Calculations on a sheet of WMoS$_{4}$ (under an in-plane biaxial strain of +2%) with Stillinger-Weber (force field) yield a ΔE vs. the undeformed cell of 9.679 meV per atom and an average in-plane stress σ$_{2D}$ (+ tensile, − compressive) of 2.618 N/m.